{"formula": "diffusion of the Ti vacancy along the Σ17 (410)[001] symmetric tilt grain boundary in rock-salt TiN", "xc": "PBEsol", "remark": "not checked against measurements", "defect segregation energy, E_seg, from the TiN bulk to the boundary (negative for attraction) [eV]": -0.56}